According to DFT-PBE, the (001) surface plane of alpha-MoSi<sub>2</sub> (thickness t = 7.9 Å) has a surface formation energy of 2.28 J/m^2. At the HSE06@PBE level, the (110) surface plane of GeSiO<sub>4</sub> (space group C222<sub>1</sub>) (thickness t = 15.0 Å) shows a CBM depth below vacuum of 3.79 eV. According to DFT-r2SCAN, the (010) surface of HfW2TiO8 (space group Cmmm) (6.9 Å film) (remark: doubtful: it includes the strain energy of another functional's geometry) has a surface formation energy of 1.08 J/m^2. According to PBEsol+D3(BJ), the (11-20) surface plane of Si<sub>2</sub>CGe (space group P3m1) (thickness t = 6.9 Å) has a CBM depth below vacuum of 4.35 eV.